With GLLB-SC, we obtain for BaCaGe [Pnma] a calculated energy band gap of 0.9 eV.